SrZrIrAl [F-43m] was studied in HSE, where its electron effective mass m* equals 0.27 mₑ. Y4SnBiS2 [P2/m] was studied in GGA-PBEsol (remark: without LO-TO splitting), where its highest-frequency Γ mode without LO–TO splitting equals 261 cm⁻¹.